Calculated properties

crystal & symmetry & method & result \\
\hline
KBC$_3$F$_5$ & P2$_1$/c, no. 14 & DFT-r2SCAN & a-axis hole effective mass 5.7 m_e \\
Li$_2$ZnGeF$_6$ & R3, no. 146 & DFT-r2SCAN & hole effective mass m$_h$* in the (001) plane 4.5 m_e; hole mass parallel to the c-axis 2.6 m_e \\
C$_{10}$H$_8$ClMnN$_3$O$_2$ & P$\bar{1}$, no. 2 & r2SCAN+rVV10 & m$_h$* (11° from b) 28 m_e \\
Ba2YBiO6 & R-3 & DFT-r2SCAN & hole effective mass m$_h$* in the (001) plane 2.7 m_e; hole mass parallel to the c-axis 2.8 m_e \\
MnSbS2Cl & C2/m & DFT-r2SCAN & hole effective mass along a* 0.52 m_e; hole mass along the b-axis 0.68 m_e; hole mass parallel to the c-axis 6.0 m_e \\
Mg$_2$SnGeP$_4$ & I$\bar{4}$, no. 82 & DFT-r2SCAN & hole effective mass m$_h$* in the (001) plane 0.68 m_e; hole mass parallel to the c-axis 0.52 m_e \\
CsMgZn3As2P & Pmm2 & DFT-r2SCAN & a-axis hole effective mass 0.37 m_e; hole mass along the b-axis 0.63 m_e; hole mass parallel to the c-axis 3.2 m_e \\
MgV4O10 & Pm & r2SCAN+U & hole mass along the b-axis 3.7 m_e \\
C$_6$H$_9$ClN$_2$O$_6$P$_2$ & P$\bar{1}$, no. 2 & r2SCAN+rVV10 & hole mass m$_h$ at 14 degrees from [1$\bar{1}$1] 2.9 m_e; hole mass m$_h$ at 18 degrees from [10$\bar{1}$] 7.3 m_e; effective mass of holes at 17° to the ac-plane normal 24 m_e \\
ZnHfN2 & I-42d & DFT-r2SCAN & hole effective mass m$_h$* in the (001) plane 1.6 m_e; hole mass parallel to the c-axis 1.6 m_e \\
TlYSeS & P-6m2 & r2SCAN+rVV10 & hole effective mass m$_h$* in the (001) plane 0.55 m_e; hole mass parallel to the c-axis 0.20 m_e \\
C$_{22}$H$_{36}$N$_2$O$_8$S$_2$ & P$\bar{1}$, no. 2 & r2SCAN+rVV10 & effective mass of holes at 21° to the bc-plane normal 7.5 m_e; m$_h$* (19° from b) 12 m_e \\